DFT results

Calculations on the (010) surface of TaVO5 (space group P21/m, monoclinic) (9.3 Å thick layer) with hybrid DFT (HSE06) yield an ionization potential of 7.4 eV.
Calculations on a 2D sheet of As2Sb2Br3Cl3I6 with SevenNet-l3i5 (machine-learned potential) yield an energy of mixing from AsSbCl3I3 and AsSbBr3I3 as such sheets of 0.473 meV/atom.
Calculations on Ge substituting for As in Mg2AgCuAs2 (space group P-4m2) (1 in 8) with AM05 (remark: doubtful: it includes the strain energy of another functional's geometry) yield a substitution energy of 0.6 eV.
Calculations on PbHg2Zn3Se6 (space group Cm) with rev-vdW-DF2 yield an electron effective mass of 0.27 m_e.